First-principles data

crystal  system  functional  remark  result
the reaction Si3H8* → SiH3SiH2SiH2* + H* on Ni/Si-terminated NiSi(111) precovered with 1.9 (Cp) per nm²  1.54 nm² cell  optB88-vdW//rev-vdW-DF2  not checked against measurements  ΔE of reaction with adsorbates at infinite separation -1.30 eV
the reaction MoBr* + H* → Mo* + HBr* on Si-terminated hexagonal MoSi2(10-11)  -  rev-vdW-DF2  this method puts whole depositions too far uphill  ΔE of reaction with adsorbates at infinite separation 2.32 eV
reaction Ru(Me-amd)2(CO)2* → Ru(CH3NC(CH3)NCH2)(Me-amd)(CO)2* + H* on Ru(0001) precovered with 12.6 Si per nm²  1.59 nm² cell, Me-amd: N,N'-dimethylacetamidinate  RPBE//rev-vdW-DF2  this method puts whole depositions too far uphill; the surface itself rearranges; an adsorbed state may be short-lived; the layer rearranges into a higher form than its reference, and a lower one may exist; the layer has a lower arrangement that the search missed; the search may have missed a lower arrangement of the layer  ΔE of reaction with adsorbates at infinite separation -0.50 eV
SiH2Br(ads) → SiH2(ads) + Br(ads) on Si-terminated Mo5Si3(110)  -  rev-vdW-DF2  not checked against measurements  ΔE of reaction with adsorbates at infinite separation -0.27 eV
amorphous phase of GeO2  reaction Ge-O + HBr → Ge-Br + H-O of one molecule with one Ge-O bond, at one 1.75 Å bond picked as typical, with the attacked Ge bonded to 4 O, and the leaving O to 2 Ge at an angle of 135° to the bond  r²SCAN on r²SCAN+rVV10 geometries  the same calculation in r2SCAN+rVV10 missed its lab check on reaction energies; a learned potential made the glass; the attacked bond doesn't fully break  ΔE_rxn (vs. free molecule + empty glass, negative = favourable) 0.53 eV
reaction Cu(Cp)* + O* → Cu(cyclo[CCHCHCHCH])* + OH* on Cu(111)  -  r²SCAN+rVV10//rev-vdW-DF2  this method puts whole depositions too far uphill; an adsorbate's ring lies on the surface, and has nearly left its metal  ΔE of reaction with adsorbates at infinite separation 0.03 eV
a-SiCN:H (21 at.% H, Si46N32C26H28)  reaction Si-N + HCl → Si-Cl + H-N of one molecule with one Si-N bond, at one 1.71 Å bond picked for a low transition state and as typical, with the attacked Si bonded to 1 H and 3 N, and the leaving N to 1 H and 2 Si at angles of 92° and 131° to the bond  PBE0-D3(BJ) on r²SCAN+rVV10 geometries  the same calculation in r2SCAN+rVV10 missed its lab check on reaction energies; the glass is a bond-switching model; this glass's gap and easiest reactions may be those of defects; the attacked bond doesn't fully break  ΔE_rxn (vs. free molecule + empty glass, negative = favourable) -1.29 eV
the reaction Si3H8* → SiH3SiHSiH3* + H* on Si-terminated NbSi2(10-12) precovered with 7.8 CH3O per nm²  1.53 nm² cell  optB88-vdW//rev-vdW-DF2  not checked against measurements; the surface itself rearranges; an adsorbed state may be short-lived; it may split as it lands; the layer rearranges into a higher form than its reference, and a lower one may exist  ΔE of reaction with adsorbates at infinite separation 1.10 eV
the reaction CH3CH2I* → CH2CH2I* + H* on Mo(110) precovered with 2.9 (CH3)3CN per nm²  1.75 nm² cell  optB88-vdW//rev-vdW-DF2  not checked against measurements; an adsorbed state may be short-lived  ΔE of reaction with adsorbates at infinite separation -0.16 eV
CH3NH2(a) → CH3(a) + NH2(a) at the Al-terminated NiAl(100) surface  -  RPBE//rev-vdW-DF2  not checked against measurements  ΔE of reaction with adsorbates at infinite separation -1.53 eV
reaction C2H4* → 2 CH2* on Al/Cu-terminated η2-CuAl(001) (axes b < c < a)  -  rev-vdW-DF2  not checked against measurements  ΔE of reaction with adsorbates at infinite separation 0.38 eV
the reaction BC* → B* + C* on Al/Co-terminated CoAl(110)  -  r²SCAN+rVV10//rev-vdW-DF2  not checked against measurements; the slab's lower magnetic state isn't used  ΔE of reaction with adsorbates at infinite separation -0.92 eV
hydroxylated bixbyite In2O3(111) (3.4 bridging OH nm⁻²)  reaction OH* + tBuOH → OtBu* + H2O (surface group's replacement), 1.78 nm² cell  ωB97M-V//r²SCAN+rVV10  not checked against measurements; the product isn't quite the equation's  overall reaction energy, from separated reactants to separated products -0.37 eV; E_rxn with the gaseous product still adsorbed, relative to the separated reactants -0.96 eV; desorption energy of the gaseous product 0.59 eV
Ir(100) surface reaction between an adsorbed hfac ligand and H2O* that produces H(hfac)* and OH*  Hhfac: hexafluoroacetylacetone (enol), hfac: hexafluoroacetylacetonate  RPBE//rev-vdW-DF2  not checked against measurements  ΔE of reaction with adsorbates at infinite separation -0.09 eV
hydroxylated monoclinic HfO2(-111), with 2.3 terminal OH and 2.3 bridging OH per nm²  reaction O-H* + SiI4 → O-SiI3* + HI (first ligand exchange), 1.31 nm² cell  rev-vdW-DF2//r²SCAN+rVV10  not checked against measurements; the reference surface relaxed to a lower form; the surface rearranged as it relaxed  energy of the separated products relative to the separated reactants -1.06 eV; net energy change for adsorption plus surface reaction, starting from separated reactants and excluding product desorption -1.52 eV; desorption energy of the gas-phase product 0.47 eV
CH3CCHCCH2* dissociating to CH2CCH* + CH3C* on Al/Cu-terminated θ-CuAl2 (101)  -  rev-vdW-DF2  not checked against measurements  ΔE of reaction with adsorbates at infinite separation 0.76 eV